Simulation summary

Crystal, Symmetry, Method, Remark, Result, lab value
(102) MnFePd2 surface, P4/mmm, r²SCAN, -, surface formation energy 1.61 J/m^2, -
ScGe3N5, P21/m, r²SCAN, -, formation energy per atom -0.42 eV/atom, -
Cr2Ga3Si, P4mm, r²SCAN, -, cell volume per atom 15.3 Å3/atom, -
TiIn2Sn, P4/mmm, r²SCAN, the magnetic order is undecided, largest local moment 0.42 Bohr magnetons; magnetic polarization J 0.00 T; spin polarization ratio at the Fermi energy (absolute value) 0.00 %; min(E_non-FM) − EFM -3 meV per magnetic atom, -
AlHTe, I212121, r2SCAN+rVV10, -, formation energy per atom -0.18 eV/atom, -
(110) Ga8GeAs6Te surface, F-43m, r²SCAN, -, E_vac − E_VBM 5.03 eV, -
V2MoO7, P21, HSE06+D3, -, theoretical minimum direct band gap 2.14 eV; D_calc 4.98 g/cm³, -
CsCuFe2Se4, Pma2, r²SCAN, -, largest local moment 3.33 Bohr magnetons; magnetic polarization J 0.00 T; min(E_non-FM) − EFM -397.2 meV per magnetic atom, -
YNbO4, P2/c, r²SCAN, -, formation energy per atom -3.46 eV/atom, -
Ce2MnSe4, Pc, r²SCAN, -, cell volume per atom 27.2 Å3/atom, -
ZnNi3O4, P63/mmc, r2SCAN+U, -, cell volume per atom 9.4 Å3/atom, -
Bi4Co2O9, P1, r²SCAN, -, cell volume per atom 15.6 Å3/atom, -
TaN, P63/mmc, r²SCAN, -, bulk modulus K 360 GPa, TaN (phase not stated): bulk modulus = 288 GPa
Li4NbO5, P1, HSE06, -, theoretical VBM–CBM gap 4.45 eV, -
MgBeTe2, P63mc, r2SCAN+rVV10, -, cell volume per atom 25.2 Å3/atom, -
PbHg2F6, Cmce, HSE06, -, theoretical VBM–CBM gap 2.75 eV, -